Simulation summary

GGA-PBEsol run on CaScAu4Al2 (R-3m), Ga substituting for Al, 1 in 8 finished: DOS within ~0.4 eV of EF = 0.398 states/eV per atom
OFR2 run on orthorhombic SrMgAu (Pnma) finished: DOS within ~0.4 eV of EF = 0.542 states/eV per atom
HSE run on Mg15Bi (P-6m2), neutral N interstitial, 32-atom cell finished: DOS within ~0.4 eV of EF = 0.350 states/eV per atom
r²SCAN run on triclinic SnSi5C2Ge4 (P1), neutral germanium vacancy (V_{Ge}) (site 2 of 4), 24-atom supercell finished: DOS within ~0.4 eV of EF = 0.128 states/eV per atom